Simulation summary

DFT (r2SCAN) run on Al4 C5 Zr2 in R-3m, no. 166, Pb at the Zr position (Pb_Zr), 1/6 substitution finished: electronic DOS in a window of about ±0.4 eV centered on the Fermi energy = 0.148 states/eV per atom
optPBE-vdW run on Ca1 Pt5 Sb1 in P-1, no. 2 finished: electronic DOS in a window of about ±0.4 eV centered on the Fermi energy = 0.629 states/eV per atom